[B3LYP-D4/C-PCM with no outer waters] [Ge(H2PO4)2(OH)2(H2O)] (solvent: water), trigonal bipyramidal, singlet, ligand bound by 2 phosphoryl O, protonated at phosphoryl O ×4; ligand, in any protonation state: phosphate: shortest bond length from Ge to the ligand's phosphoryl O = 1.826 Å, longest bond length from Ge to the ligand's phosphoryl O = 1.875 Å, shortest bond length from Ge to hydroxide = 1.762 Å, longest bond length from Ge to hydroxide = 1.782 Å, bond length from Ge to water = 2.083 Å